DFT results

## Sc$_{6}$As$_{4}$TeS (space group No. 12), uniaxial ε_[001] = +2%, ε$_{⊥}$ = 0
PBEsol results
density of states within about 0.4 eV of the Fermi level: 0.352 states/eV per atom
energy relative to the unstrained cell: 4.106 meV/atom
uniaxial stress, positive in tension: 3.185 GPa